Computed values

When GaAlPBi (#1) is calculated with PBE+D3 (remark: doubtful: it includes the strain energy of another functional's geometry), the energy per atom referenced to the Pmm2 atomic arrangement is 10.42 meV per atom.

We ran GFN1-xTB (tight binding) on Mo2S3Se (Pmc21) (remark: doubtful: it relaxed to a cell whose proportions differ from the given one's by over 8%) and found that its energy per atom referenced to the Pmm2 atomic arrangement is 0.101 meV per atom.

We ran PET-OMAD-S (machine-learned potential) on ordered W0.5Mo1.5N (#115) (P-4m2-type order, 50% pairs of dissimilar atoms) and found that its energy per atom referenced to the Pmm2 atomic arrangement is 0.724 meV per atom.

When ordered InP0.25As0.5Sb0.25 (#38) is calculated with r2SCAN (remark: doubtful: it includes the strain energy of another functional's geometry), the energy per atom referenced to the Pmm2 atomic arrangement is 11.27 meV per atom.

We ran LDA on ordered W0.25Mo0.75S2 (#63) (remark: doubtful: it includes the strain energy of another functional's geometry) and found that its energy per atom referenced to the Pmm2 atomic arrangement is -0.539 meV per atom.

When In3P2As (#44) is calculated with PBEsol, the energy per atom referenced to the Pmm2 atomic arrangement is -1.300 meV per atom.

We ran LDA on ordered Ga0.75Al0.25As0.25P0.5Sb0.25 (#38) (remark: doubtful: it includes the strain energy of another functional's geometry) and found that its energy per atom referenced to the Pmm2 atomic arrangement is -9.192 meV per atom.

When HgCdSeTe (I-4m2) is calculated with r²SCANh (remark: doubtful: it includes the strain energy of another functional's geometry), the energy per atom referenced to the Pmm2 atomic arrangement is -0.971 meV per atom.

We ran r2SCAN on ordered InP0.5As0.25Sb0.25 (#121) and found that its energy per atom referenced to the Pmm2 atomic arrangement is -0.766 meV per atom.

We ran HSEsol on SnTiBa2O6 (#225) (remark: doubtful: it includes the strain energy of another functional's geometry) and found that its energy per atom referenced to the Pmm2 atomic arrangement is -5.318 meV per atom.

When ordered In0.5Ga0.5P0.5Sb0.5 (#119) is calculated with PBEsol (remark: doubtful: it includes the strain energy of another functional's geometry), the energy per atom referenced to the Pmm2 atomic arrangement is 6.412 meV per atom.

When ZrPb2GeO6 (#38) (Amm2-type order, 50% pairs of dissimilar atoms) is calculated with HSEsol (remark: doubtful: it includes the strain energy of another functional's geometry), the energy per atom referenced to the Pmm2 atomic arrangement is 16.53 meV per atom.